- monoclinic Ba2SnTe3 [C2/c]: HSEsol calculated minimum vertical gap between the valence and conduction bands 2.19 eV, theoretical density 5.48 g/cm^3, energy relative to competing phases 49 meV per atom
- tetragonal CaLa2Se4 [I-42d]: HSE06 calculated minimum vertical gap between the valence and conduction bands 2.60 eV, calculated band gap including spin-orbit coupling 2.44 eV
- monoclinic Cu2ZnSiTe2Se2 [C2]: HSE06+D3 calculated minimum vertical gap between the valence and conduction bands 1.56 eV, calculated band gap including spin-orbit coupling 1.41 eV, theoretical density 5.74 g/cm^3, energy relative to competing phases 16 meV per atom
- monoclinic Li2In2SiS6 [Cc]: HSE06 calculated minimum vertical gap between the valence and conduction bands 3.26 eV, calculated band gap including spin-orbit coupling 3.26 eV; vs experiment: band gap = 3.61 eV
- monoclinic Ba5SrO6 [C2/m]: HSE06 calculated minimum vertical gap between the valence and conduction bands 3.43 eV, calculated band gap including spin-orbit coupling 3.39 eV
- CuGaGeS4 [I-4]: HSE06 calculated minimum vertical gap between the valence and conduction bands 2.88 eV, calculated band gap including spin-orbit coupling 2.88 eV
- monoclinic BaAs2Se4 [P2_1/c]: HSE06 calculated minimum vertical gap between the valence and conduction bands 1.84 eV, calculated band gap including spin-orbit coupling 1.69 eV
- Hf2ZrN4 [Cmcm]: HSE06 calculated minimum vertical gap between the valence and conduction bands 1.01 eV, theoretical density 10.03 g/cm^3, energy relative to competing phases 7 meV per atom
- SrAu2SnSe4 [I222]: HSE06+D3 calculated minimum vertical gap between the valence and conduction bands 1.44 eV, calculated band gap including spin-orbit coupling 1.16 eV, theoretical density 7.19 g/cm^3, energy relative to competing phases 72 meV per atom
- orthorhombic BaAl4S7 [Pmn2_1]: HSE06 calculated minimum vertical gap between the valence and conduction bands 4.36 eV, calculated band gap including spin-orbit coupling 4.15 eV
- NaTlO2 [R-3m]: HSE06 calculated minimum vertical gap between the valence and conduction bands 1.95 eV
- CaLaAgF6 [P3]: PBE0 calculated minimum vertical gap between the valence and conduction bands 6.24 eV, theoretical density 5.26 g/cm^3, energy relative to competing phases 7 meV per atom